Calculated properties

DFT-r2SCAN gives Au segregated at the Σ5 (310)[001] symmetric tilt grain boundary in bcc Mo (most stable site, one solute atom per 0.78 nm²) a distance between the gold solute and its closest molybdenum neighbor of 2.66 angstrom, a Bader charge on the Au solute atom of -1.06 e and a Voronoi polyhedral volume of the Au solute atom of 18.0 Å3.